First-principles data

[PBE+D3(BJ)] NbPtSe4 (space group P2/m, monoclinic): N(E) within ~0.2 eV of EF = 0.610 states/eV per atom
[DFT-r2SCAN] CrMoC2 (space group P4/mmm): volume = 9.8 A^3/atom